Computed values

We ran r2SCAN+D3 on a-Ge–As–Te–Se (11.5 at.% Ge, 39 at.% As, 37.1 at.% Te and 12.4 at.% Se) (remark: a learned potential made the glass) and found that its energy of formation is 0.0536 eV/atom.
We ran r²SCAN on a-SiAlON (31.1 at.% Si, 6.4 at.% Al, 43.7 at.% O and 18.7 at.% N) (remark: a learned potential made the glass) and found that its energy of formation is -2.279 eV/atom.
We ran r²SCAN on amorphous Si49Mg42Ta9 oxide (remark: a learned potential made the glass) and found that its energy of formation is -2.924 eV/atom.
When a-As–Se–S (40 at.% As, 45 at.% Se and 15 at.% S) is calculated with r2SCAN+D3 (remark: a learned potential made the glass), the energy of formation is -0.0353 eV/atom.